Computed values

formula, system, method, remark, result
solid Al(thf)Br3, "molecular crystal, space group P21, an ordered model of a disordered crystal", rev-vdW-DF2, "this method missed its lab check on differences between like compounds; melting and decomposition are ignored; this method overstates metal-organics' vapor pressures, on average over tenfold; this functional's sublimation energies depend on the pseudopotentials", log₁₀[p_vap(25 °C)/Pa] -2.8; log₁₀[p_vap(75 °C)/Pa] -0.2; log₁₀[p_vap(125 °C)/Pa] 1.7; log₁₀[p_vap(175 °C)/Pa] 3.2; T_sub(P_vap = 1 Torr) 410 K
crystalline Mo(C5H5)(CO)3H, "molecular crystal, space group P21/c, 4 formula units per primitive cell", rev-vdW-DF2, "this method missed its lab check on differences between like compounds; melting and decomposition are ignored; this method overstates metal-organics' vapor pressures, on average over tenfold; this functional's sublimation energies depend on the pseudopotentials", log₁₀[p_vap(0 °C)/Pa] 0.0; log₁₀[p_vap(25 °C)/Pa] 1.3; log₁₀[p_vap(50 °C)/Pa] 2.4; log₁₀[p_vap(100 °C)/Pa] 4.1; T_sub(P_vap = 1 Torr) 316 K
crystalline BBr3, "molecular crystal, space group P63/m, 2 formula units per primitive cell", rev-vdW-DF2, this method missed its lab check on differences between like compounds; melting and decomposition are ignored; the crystal's vibrations may need more k-points; this functional's sublimation energies depend on the pseudopotentials, log₁₀[p_vap(-100 °C)/Pa] -1.5; log₁₀[p_vap(-50 °C)/Pa] 1.8; log₁₀[p_vap(0 °C)/Pa] 3.8; log₁₀[p_vap(25 °C)/Pa] 4.6; T_sub(P_vap = 1 Torr) 230 K
crystalline Ti(C5H5)2Cl2, "molecular crystal, space group P-1, 4 formula units per primitive cell, hypothetical packing copied from the Zr analogue", r²SCAN+rVV10//rev-vdW-DF2, the same calculation in rev-vdW-DF2 missed its lab check on differences between like compounds; melting and decomposition are ignored, log₁₀[p_vap(25 °C)/Pa] -4.7; log₁₀[p_vap(125 °C)/Pa] 0.3; log₁₀[p_vap(175 °C)/Pa] 2.0; log₁₀[p_vap(225 °C)/Pa] 3.3; T_sub(P_vap = 1 Torr) 452 K
solid Zr2(C6H18N4Si)2(NMe2)4 (C6H18N4Si has SMILES CN(C)[Si]([N-2])(N(C)C)N(C)C), "molecular crystal, space group C2/c, 2 formula units per primitive cell", PBE0-D4//rev-vdW-DF2, "the same calculation in rev-vdW-DF2 missed its lab check on differences between like compounds; melting and decomposition are ignored; this method overstates metal-organics' vapor pressures, on average over tenfold", log₁₀[p_vap(25 °C)/Pa] -3.4; log₁₀[p_vap(175 °C)/Pa] 4.4; log₁₀[p_vap(225 °C)/Pa] 5.9; log₁₀[p_vap(275 °C)/Pa] 7.1; T_sub(P_vap = 1 Torr) 391 K
solid In(C7H14NOS)3 (C7H14NOS has SMILES CC(C)N(C(=O)[S-])C(C)C), "molecular crystal, space group P-1, 2 formula units per primitive cell", rev-vdW-DF2, "this method missed its lab check on differences between like compounds; melting and decomposition are ignored; this method overstates metal-organics' vapor pressures, on average over tenfold; a very soft mode may overstate the entropy and pressure; this functional's sublimation energies depend on the pseudopotentials", log₁₀[p_vap(25 °C)/Pa] -11.9; log₁₀[p_vap(200 °C)/Pa] 0.4; log₁₀[p_vap(250 °C)/Pa] 2.4; log₁₀[p_vap(300 °C)/Pa] 4.0; T_sub(P_vap = 1 Torr) 516 K
solid C9H27PSi3 (SMILES C[Si](C)(C)P([Si](C)(C)C)[Si](C)(C)C), "molecular crystal, space group P21/c, 4 formula units per primitive cell", r²SCAN-D4//rev-vdW-DF2, the same calculation in rev-vdW-DF2 missed its lab check on differences between like compounds; melting and decomposition are ignored, log₁₀[p_vap(25 °C)/Pa] 2.0; log₁₀[p_vap(75 °C)/Pa] 4.0; log₁₀[p_vap(125 °C)/Pa] 5.5; T_sub(P_vap = 1 Torr) 300 K
solid Al(thf)Cl3, "molecular crystal, space group P21, hypothetical packing copied from the Ga analogue", r²SCAN-D4//rev-vdW-DF2, "the same calculation in rev-vdW-DF2 missed its lab check on differences between like compounds; melting and decomposition are ignored; this method overstates metal-organics' vapor pressures, on average over tenfold", log₁₀[p_vap(25 °C)/Pa] -0.5; log₁₀[p_vap(75 °C)/Pa] 1.8; log₁₀[p_vap(125 °C)/Pa] 3.5; log₁₀[p_vap(175 °C)/Pa] 4.8; T_sub(P_vap = 1 Torr) 358 K